* wurtzite ZnO(0001) capacitor with Re(0001) electrodes under short-circuit boundary conditions, 8 cation planes thick, hcp Re strained to fit the film, single domain: r2SCAN+rVV10 (remark: the same calculation in HSE06 missed its lab check; an interface reacted; a band edge is near the Fermi level in r2SCAN+rVV10, so carriers may spill into the film) electron injection barrier at the electrode from which the polarization points away -0.86 eV, electron Schottky barrier height with polarization pointing toward the interface -0.04 eV, φ_Bp at the interface where P points from the electrode into the film 2.04 eV, p-type SBH (polarization into the interface) 1.22 eV
* short-circuited TiN(111)/Pca2_1-ZrO₂(001)/TiN(111) heterostructure with each electrode terminated by its Ti plane, 8 cation planes thick, rock-salt TiN strained to fit the film, abrupt single-domain model, polarization counted from cubic fluorite, with 1 O removed for each outermost cation at its top interface, polarized away from the top interface: r2SCAN+rVV10 (remark: the same calculation in HSE06 missed its lab check; a band edge is near the Fermi level in r2SCAN+rVV10, so carriers may spill into the film; electrons in the film probably pin an interface's barrier) electron injection barrier at the electrode from which the polarization points away 1.13 eV, electron Schottky barrier height with polarization pointing toward the interface 0.28 eV, φ_Bp at the interface where P points from the electrode into the film 3.31 eV, p-type SBH (polarization into the interface) 4.16 eV
* wurtzite Al₀.₈₆Sc₀.₁₄N(0001) capacitor with Co(0001) electrodes under short-circuit boundary conditions, 8 cation planes thick, ordered alloy with zigzag chains of the rarer cation, hcp Co strained to fit the film, abrupt single-domain model: HSE06 band edges on the r2SCAN+rVV10 line-up (remark: this method missed its lab check; an electrode reconstructed) electron injection barrier at the electrode from which the polarization points away 2.14 eV, electron Schottky barrier height with polarization pointing toward the interface 2.33 eV, φ_Bp at the interface where P points from the electrode into the film 2.70 eV, p-type SBH (polarization into the interface) 2.51 eV
* a shorted capacitor of polar (Pca21) ZrO2 (111) between Au(111) electrodes, 6 cation planes thick, fcc Au strained to fit the film, abrupt single-domain model, polarization counted from cubic fluorite: RPBE on r2SCAN+rVV10 geometries (remark: the same calculation in HSE06 missed its lab check; the electrode is strained by up to 6.8%; an electrode reconstructed) electron injection barrier at the electrode from which the polarization points away 1.92 eV, electron Schottky barrier height with polarization pointing toward the interface 1.64 eV, φ_Bp at the interface where P points from the electrode into the film 2.03 eV, p-type SBH (polarization into the interface) 2.31 eV
* short-circuited metal/ferroelectric/metal stack of wurtzite Al₀.₆₇Sc₀.₃₃N (0001) on Pt(111), topped by Pd(111), 8 cation planes thick, ordered alloy with zigzag chains of the rarer cation, fcc Pt and fcc Pd strained to fit the film, abrupt single-domain model, polarized toward the top interface: PBEsol with a finer k-mesh on r2SCAN+rVV10 geometries (remark: the same calculation in HSE06 missed its lab check) electron injection barrier at the electrode from which the polarization points away 1.50 eV, electron Schottky barrier height with polarization pointing toward the interface 1.50 eV, φ_Bp at the interface where P points from the electrode into the film 1.28 eV, p-type SBH (polarization into the interface) 1.29 eV
* a shorted capacitor of polar (Pca21) Hf0.5Zr0.5O2 (111) between Rh(111) electrodes, 6 cation planes thick, ordered alloy, fcc Rh strained to fit the film, abrupt single-domain model, polarization counted from cubic fluorite, with 1/2 O removed and 1/2 F added for each outermost cation at its top interface, polarized toward the top interface: PBEsol with a finer k-mesh on r2SCAN+rVV10 geometries (remark: the same calculation in HSE06 missed its lab check) electron injection barrier at the electrode from which the polarization points away 1.77 eV, electron Schottky barrier height with polarization pointing toward the interface 1.73 eV, φ_Bp at the interface where P points from the electrode into the film 2.23 eV, p-type SBH (polarization into the interface) 2.27 eV
* a shorted capacitor of polar (Pca21) HfO2 (111) between Ru(0001) electrodes, 6 cation planes thick, hcp Ru strained to fit the film, abrupt single-domain model, polarization counted from cubic fluorite, with 1/2 O removed for each outermost cation at its top interface, polarized toward the top interface: TASK on r2SCAN+rVV10 geometries (remark: the same calculation in HSE06 missed its lab check) electron injection barrier at the electrode from which the polarization points away 2.50 eV, electron Schottky barrier height with polarization pointing toward the interface 2.31 eV, φ_Bp at the interface where P points from the electrode into the film 3.30 eV, p-type SBH (polarization into the interface) 3.49 eV
* Mo(110)/w-Al₀.₆₇Sc₀.₃₃N(0001)/Mo(110) capacitor in short circuit, 8 cation planes thick, ordered alloy with zigzag chains of the rarer cation, bcc Mo strained to fit the film, abrupt single-domain model, with Nb in place of the metal of the electrode's first plane at its top interface, polarized away from the top interface: PBEsol with a finer k-mesh on r2SCAN+rVV10 geometries (remark: the same calculation in HSE06 missed its lab check) electron injection barrier at the electrode from which the polarization points away 0.49 eV, electron Schottky barrier height with polarization pointing toward the interface 1.19 eV, φ_Bp at the interface where P points from the electrode into the film 2.38 eV, p-type SBH (polarization into the interface) 1.69 eV